[rVV10] YCu3Al2 (space group P6/mmm), neutral Y-on-Al antisite, 54-atom cell, from the pure elements (remark: doubtful: it includes the strain energy of another functional's geometry): defect formation energy = 2.04 eV
[HSE06] AuIn3Pd5 (space group P63/mcm), v_{Au}^× center, supercell size: 36 atoms, reference: pure elements (remark: doubtful: it includes the strain energy of another functional's geometry): defect formation energy = 0.78 eV
[HSE06] KMg2Cd2As3 (space group R-3m), neutral Ar interstitial, 32-atom cell, from the pure elements (remark: doubtful: it includes the strain energy of another functional's geometry): defect formation energy = 2.32 eV
[HSE06+D3(BJ)] BiSb5Se6Te3 (space group P1), Sb_{Te}^× center (next to 2 Bi and 4 Sb), supercell size: 30 atoms, reference: pure elements (remark: doubtful: it includes the strain energy of another functional's geometry): defect formation energy = 1.18 eV
[PBEsol] ordered InTe0.25S0.75 (space group Pm), v_{S}^× center (site 2 of 3), supercell size: 32 atoms, reference: pure elements: defect formation energy = 2.19 eV
[r2SCAN] AlGa2InSb4 (space group I-4), Sb_{Al}^× center, supercell size: 32 atoms, reference: pure elements: defect formation energy = 2.01 eV
[PBEsol] F4K2O2Ru (space group C2/m), H_{i}^× center, supercell size: 36 atoms, reference: pure elements: defect formation energy = -0.98 eV
[PBEsol] La2Pt5Zn5 (space group Pmmm), v_{Zn}^× center (next to 4 Pt and 4 Zn), supercell size: 24 atoms, reference: pure elements: defect formation energy = 1.45 eV
[r2SCAN] LaAg4Zn8 (space group C2/m), neutral Ag vacancy (site 1 of 2), 26-atom cell, from the pure elements: defect formation energy = 0.70 eV
[PBEsol] AgBaMg (space group P4/nmm), v_{Mg}^× center, supercell size: 24 atoms, reference: pure elements: defect formation energy = 1.00 eV
[HSE06] C2N3Ta4W (space group P3m1), v_{Ta}^× center (site 2 of 4), supercell size: 40 atoms, reference: pure elements (remark: doubtful: it includes the strain energy of another functional's geometry): defect formation energy = 4.38 eV
[r2SCAN] AgNi5Se8 (space group I-4m2), Ag_{Ni}^× center (6-fold site), supercell size: 28 atoms, reference: pure elements: defect formation energy = 1.58 eV
[PBEsol] Al3AsGa3P5 (space group P2), As_{P}^× center (site 3 of 3), supercell size: 24 atoms, reference: pure elements: defect formation energy = 0.28 eV
[BEEF-vdW] C2OTi3 (space group C2/m), v_{Ti}^× center (site 1 of 2), supercell size: 36 atoms, reference: pure elements (remark: doubtful: it includes the strain energy of another functional's geometry): defect formation energy = 4.38 eV
[MACE-MPA-0 (machine-learned potential)] AlO6RuSr (space group P312), v_{O}^× center, supercell size: 27 atoms, reference: pure elements: defect formation energy = 0.43 eV
[PET-OMat-S (machine-learned potential)] BiLaNi (space group F-43m), Ni_{Bi}^× center, supercell size: 24 atoms, reference: pure elements: defect formation energy = 2.85 eV
[MS0] AlGa5InSb7 (space group Cm), v_{Ga}^× center (site 5 of 5), supercell size: 28 atoms, reference: pure elements (remark: doubtful: it includes the strain energy of another functional's geometry): defect formation energy = 2.50 eV
[HSE06] Cd3Hg3SeTe5 (space group P3m1), Se_{i}^× center, supercell size: 36 atoms, reference: pure elements (remark: doubtful: it includes the strain energy of another functional's geometry): defect formation energy = 0.82 eV
[HSE06] As2Cr (space group Pnn2), O_{i}^× center, 36-atom cell, As-rich growth conditions (remark: doubtful: it includes the strain energy of another functional's geometry): defect formation energy = -0.32 eV
[r2SCAN] Bi3In13 (space group Amm2), H_{i}^× center, 32-atom cell, Bi-rich growth conditions (remark: doubtful: it includes the strain energy of another functional's geometry): defect formation energy = 0.60 eV
[optB88-vdW] GeMgP2 (space group P-4m2), P_{Ge}^× center, supercell size: 32 atoms, reference: pure elements (remark: doubtful: it includes the strain energy of another functional's geometry): defect formation energy = 0.89 eV
[LDA] GaAlO3 (space group Cm), neutral Al vacancy (site 3 of 3), 30-atom cell, from the pure elements (remark: doubtful: it includes the strain energy of another functional's geometry): defect formation energy = 12.61 eV
[PET-MAD-S 1.6 (machine-learned potential)] Ru3Ge7 (space group Im-3m), neutral Ru vacancy, 40-atom cell, Ge-rich: defect formation energy = 1.70 eV
[optB88-vdW] PdSnY (space group P31m), Sn_{Pd}^× center (next to 3 Sn and 6 Y), supercell size: 27 atoms, reference: pure elements (remark: doubtful: it includes the strain energy of another functional's geometry): defect formation energy = 1.76 eV
[SevenNet-0+D3(BJ) (machine-learned potential)] S8TiVZr2 (space group P-3m1), H_{i}^× center, supercell size: 36 atoms, reference: pure elements: defect formation energy = 0.65 eV
[vdW-DF-cx] AlC2N2Nb3 (space group P3m1), v_{Nb}^× center (next to 4 C), supercell size: 32 atoms, reference: pure elements (remark: doubtful: it includes the strain energy of another functional's geometry): defect formation energy = 3.88 eV
[HSE06] Ni2Y3Zn (space group P4/mmm), v_{Ni}^× center, supercell size: 24 atoms, reference: pure elements (remark: doubtful: it includes the strain energy of another functional's geometry): defect formation energy = 1.16 eV
[LDA] HgIr2O6 (space group P-31m), O_{i}^× center, supercell size: 27 atoms, reference: pure elements (remark: doubtful: it includes the strain energy of another functional's geometry): defect formation energy = 0.46 eV
[PBEsol+D3(BJ)] Cd2HgTe3 (space group P3m1), neutral Hg vacancy (site 1 of 2), 36-atom cell, from the pure elements (remark: doubtful: it includes the strain energy of another functional's geometry): defect formation energy = 2.17 eV
[HSE06] Hg4SSe2Te (space group P1), v_{Se}^× center (site 1 of 2), supercell size: 32 atoms, reference: pure elements (remark: doubtful: it includes the strain energy of another functional's geometry): defect formation energy = 1.38 eV
[WC] In2Mg4N (space group I41/amd), v_{N}^× center, supercell size: 28 atoms, reference: pure elements (remark: doubtful: it includes the strain energy of another functional's geometry): defect formation energy = 2.63 eV
[rVV10] In2Ga2SeTe3 (space group P3m1), neutral In-on-Ga antisite (next to 1 In and 3 Se), 32-atom cell, from the pure elements: defect formation energy = -0.11 eV